With a learned potential, on slabs that it relaxed and DFT didn't, we obtain for hexagonal CaSi2 (P63/mmc, hexagonal) (face: (0 0 1)) a Wulff-averaged surface energy from slabs optimized by a machine learning interatomic potential without DFT relaxation of 0.63 J m-2, a surface area share of the dominant form in the equilibrium morphology (slabs relaxed by ML potential, not DFT) of 80 %, an equilibrium crystal shape (ECS) flatness (slabs relaxed by ML potential, not DFT) of 1, an elongation of the Wulff polyhedron based on surface slabs relaxed by a machine-learned force field instead of DFT of 1.13, an ECS sphericity from MLFF-relaxed slabs without DFT relaxation of 0.93 and an area fraction of {001} facets in the Wulff shape (MLIP-relaxed slabs, no DFT relaxation) of 0.00 %.

With a learned potential, on slabs that it relaxed and DFT didn't, we obtain for cubic Cu4LiSb (F-43m, cubic) (face: (1 0 0)) a Wulff-averaged surface energy from slabs optimized by a machine learning interatomic potential without DFT relaxation of 1.32 J m-2, a surface area share of the dominant form in the equilibrium morphology (slabs relaxed by ML potential, not DFT) of 25 %, an equilibrium crystal shape (ECS) flatness (slabs relaxed by ML potential, not DFT) of 1, an elongation of the Wulff polyhedron based on surface slabs relaxed by a machine-learned force field instead of DFT of 1, an ECS sphericity from MLFF-relaxed slabs without DFT relaxation of 0.98 and an area fraction of {100} facets in the Wulff shape (MLIP-relaxed slabs, no DFT relaxation) of 20 %.

Calculations on hexagonal Cu3Mg2Li (P63/mmc, hexagonal) (face: (0 0 1)) with a learned potential, on slabs that it relaxed and DFT didn't yield a Wulff-averaged surface energy from slabs optimized by a machine learning interatomic potential without DFT relaxation of 1.18 J m-2, a surface area share of the dominant form in the equilibrium morphology (slabs relaxed by ML potential, not DFT) of 20 %, an equilibrium crystal shape (ECS) flatness (slabs relaxed by ML potential, not DFT) of 1.01, an elongation of the Wulff polyhedron based on surface slabs relaxed by a machine-learned force field instead of DFT of 1, an ECS sphericity from MLFF-relaxed slabs without DFT relaxation of 0.98 and an area fraction of {001} facets in the Wulff shape (MLIP-relaxed slabs, no DFT relaxation) of 7 %.

With a learned potential, on slabs that it relaxed and DFT didn't, we obtain for trigonal Cd3AgCa2As4 (P-3m1, trigonal) a Wulff-averaged surface energy from slabs optimized by a machine learning interatomic potential without DFT relaxation of 0.65 J m-2, a surface area share of the dominant form in the equilibrium morphology (slabs relaxed by ML potential, not DFT) of 79 %, an equilibrium crystal shape (ECS) flatness (slabs relaxed by ML potential, not DFT) of 1.01, an elongation of the Wulff polyhedron based on surface slabs relaxed by a machine-learned force field instead of DFT of 1 and an ECS sphericity from MLFF-relaxed slabs without DFT relaxation of 0.87.

Calculations on tetragonal Pd9Se (P4/nmm, tetragonal) with a learned potential, on slabs that it relaxed and DFT didn't yield a Wulff-averaged surface energy from slabs optimized by a machine learning interatomic potential without DFT relaxation of 0.70 J m-2, a surface area share of the dominant form in the equilibrium morphology (slabs relaxed by ML potential, not DFT) of 74 %, an equilibrium crystal shape (ECS) flatness (slabs relaxed by ML potential, not DFT) of 5.3, an elongation of the Wulff polyhedron based on surface slabs relaxed by a machine-learned force field instead of DFT of 1 and an ECS sphericity from MLFF-relaxed slabs without DFT relaxation of 0.60.

Calculations on Mn4Fe10Si4Bi5 (Cmmm) (face: (1 1 1)) with a learned potential, on slabs that it relaxed and DFT didn't yield a Wulff-averaged surface energy from slabs optimized by a machine learning interatomic potential without DFT relaxation of 0.91 J m-2, a surface area share of the dominant form in the equilibrium morphology (slabs relaxed by ML potential, not DFT) of 34 %, an equilibrium crystal shape (ECS) flatness (slabs relaxed by ML potential, not DFT) of 1.1, an elongation of the Wulff polyhedron based on surface slabs relaxed by a machine-learned force field instead of DFT of 1.38, an ECS sphericity from MLFF-relaxed slabs without DFT relaxation of 0.89 and an area fraction of {111} facets in the Wulff shape (MLIP-relaxed slabs, no DFT relaxation) of 9 %.

With a learned potential, on slabs that it relaxed and DFT didn't, we obtain for monoclinic Ti4K2O9 (C2/m, monoclinic) a Wulff-averaged surface energy from slabs optimized by a machine learning interatomic potential without DFT relaxation of 0.63 J m-2, a surface area share of the dominant form in the equilibrium morphology (slabs relaxed by ML potential, not DFT) of 43 %, an equilibrium crystal shape (ECS) flatness (slabs relaxed by ML potential, not DFT) of 1.63, an elongation of the Wulff polyhedron based on surface slabs relaxed by a machine-learned force field instead of DFT of 1.3 and an ECS sphericity from MLFF-relaxed slabs without DFT relaxation of 0.80.

Calculations on ScAlW3O12 (P213) with a learned potential, on slabs that it relaxed and DFT didn't yield a Wulff-averaged surface energy from slabs optimized by a machine learning interatomic potential without DFT relaxation of 0.72 J m-2, a surface area share of the dominant form in the equilibrium morphology (slabs relaxed by ML potential, not DFT) of 62 %, an equilibrium crystal shape (ECS) flatness (slabs relaxed by ML potential, not DFT) of 1, an elongation of the Wulff polyhedron based on surface slabs relaxed by a machine-learned force field instead of DFT of 1 and an ECS sphericity from MLFF-relaxed slabs without DFT relaxation of 0.95.

Calculations on orthorhombic NiVB (Pnma, orthorhombic) with a learned potential, on slabs that it relaxed and DFT didn't yield a Wulff-averaged surface energy from slabs optimized by a machine learning interatomic potential without DFT relaxation of 3.47 J m-2, a surface area share of the dominant form in the equilibrium morphology (slabs relaxed by ML potential, not DFT) of 29 %, an equilibrium crystal shape (ECS) flatness (slabs relaxed by ML potential, not DFT) of 1.01, an elongation of the Wulff polyhedron based on surface slabs relaxed by a machine-learned force field instead of DFT of 1.02 and an ECS sphericity from MLFF-relaxed slabs without DFT relaxation of 0.96.

Calculations on cubic ZnRu2W (Fm-3m, cubic) (face: (1 0 0)) with a learned potential, on slabs that it relaxed and DFT didn't yield a Wulff-averaged surface energy from slabs optimized by a machine learning interatomic potential without DFT relaxation of 3.28 J m-2, a surface area share of the dominant form in the equilibrium morphology (slabs relaxed by ML potential, not DFT) of 62 %, an equilibrium crystal shape (ECS) flatness (slabs relaxed by ML potential, not DFT) of 1, an elongation of the Wulff polyhedron based on surface slabs relaxed by a machine-learned force field instead of DFT of 1, an ECS sphericity from MLFF-relaxed slabs without DFT relaxation of 0.96 and an area fraction of {100} facets in the Wulff shape (MLIP-relaxed slabs, no DFT relaxation) of 1 %.

Calculations on orthorhombic Ta2Sr2O7 (Cmc21, orthorhombic) with a learned potential, on slabs that it relaxed and DFT didn't yield a Wulff-averaged surface energy from slabs optimized by a machine learning interatomic potential without DFT relaxation of 1.02 J m-2, a surface area share of the dominant form in the equilibrium morphology (slabs relaxed by ML potential, not DFT) of 43 %, an equilibrium crystal shape (ECS) flatness (slabs relaxed by ML potential, not DFT) of 1.91, an elongation of the Wulff polyhedron based on surface slabs relaxed by a machine-learned force field instead of DFT of 1.18 and an ECS sphericity from MLFF-relaxed slabs without DFT relaxation of 0.83.

Calculations on hexagonal Nb3SbSe6 (P6322, hexagonal) with a learned potential, on slabs that it relaxed and DFT didn't yield a Wulff-averaged surface energy from slabs optimized by a machine learning interatomic potential without DFT relaxation of 0.61 J m-2, a surface area share of the dominant form in the equilibrium morphology (slabs relaxed by ML potential, not DFT) of 51 %, an equilibrium crystal shape (ECS) flatness (slabs relaxed by ML potential, not DFT) of 2.49, an elongation of the Wulff polyhedron based on surface slabs relaxed by a machine-learned force field instead of DFT of 1 and an ECS sphericity from MLFF-relaxed slabs without DFT relaxation of 0.80.

Calculations on monoclinic ordered Ba0.5Sr0.5PtO3 (P21/m, monoclinic) with a learned potential, on slabs that it relaxed and DFT didn't yield a Wulff-averaged surface energy from slabs optimized by a machine learning interatomic potential without DFT relaxation of 0.88 J m-2, a surface area share of the dominant form in the equilibrium morphology (slabs relaxed by ML potential, not DFT) of 54 %, an equilibrium crystal shape (ECS) flatness (slabs relaxed by ML potential, not DFT) of 1.07, an elongation of the Wulff polyhedron based on surface slabs relaxed by a machine-learned force field instead of DFT of 2.99 and an ECS sphericity from MLFF-relaxed slabs without DFT relaxation of 0.80.

Calculations on LiCuO2 (P21/c) with a learned potential, on slabs that it relaxed and DFT didn't yield a Wulff-averaged surface energy from slabs optimized by a machine learning interatomic potential without DFT relaxation of 0.97 J m-2, a surface area share of the dominant form in the equilibrium morphology (slabs relaxed by ML potential, not DFT) of 34 %, an equilibrium crystal shape (ECS) flatness (slabs relaxed by ML potential, not DFT) of 2.27, an elongation of the Wulff polyhedron based on surface slabs relaxed by a machine-learned force field instead of DFT of 1.16 and an ECS sphericity from MLFF-relaxed slabs without DFT relaxation of 0.81.

With a learned potential, on slabs that it relaxed and DFT didn't, we obtain for orthorhombic Cu3La2O6 (Cmmm, orthorhombic) a Wulff-averaged surface energy from slabs optimized by a machine learning interatomic potential without DFT relaxation of 0.85 J m-2, a surface area share of the dominant form in the equilibrium morphology (slabs relaxed by ML potential, not DFT) of 37 %, an equilibrium crystal shape (ECS) flatness (slabs relaxed by ML potential, not DFT) of 1.75, an elongation of the Wulff polyhedron based on surface slabs relaxed by a machine-learned force field instead of DFT of 1.14 and an ECS sphericity from MLFF-relaxed slabs without DFT relaxation of 0.88.

With a learned potential, on slabs that it relaxed and DFT didn't, we obtain for tetragonal TaHf2Ba3KO10 (P4/mmm, tetragonal) a Wulff-averaged surface energy from slabs optimized by a machine learning interatomic potential without DFT relaxation of 0.78 J m-2, a surface area share of the dominant form in the equilibrium morphology (slabs relaxed by ML potential, not DFT) of 58 %, an equilibrium crystal shape (ECS) flatness (slabs relaxed by ML potential, not DFT) of 2.69, an elongation of the Wulff polyhedron based on surface slabs relaxed by a machine-learned force field instead of DFT of 1 and an ECS sphericity from MLFF-relaxed slabs without DFT relaxation of 0.75.